Computed values

Task: estimate the RPBE result for the (101) surface of LaMgSi (Pnma).
Answer: RPBE activation energy for NH3 dissociation from the gas phase 0.13 eV, dissociation barrier of adsorbed NH3 (RPBE) 0.76 eV, transition-state energy ETS for dissociative adsorption of NH3 with the RPBE functional 0.13 eV, adsorption energy of intact NH3 (RPBE) -0.62 eV and DFT-RPBE energy of side-by-side NH3 dissociation products -1.57 eV

Task: estimate the RPBE result for the (101) tetragonal Sb1 Sr2 surface (No. 139) (remark: on (101), nearest to Sr).
Answer: RPBE activation energy for NH3 dissociation from the gas phase 0.29 eV, dissociation barrier of adsorbed NH3 (RPBE) 0.90 eV, transition-state energy ETS for dissociative adsorption of NH3 with the RPBE functional 0.29 eV and DFT-RPBE energy of side-by-side NH3 dissociation products -1.71 eV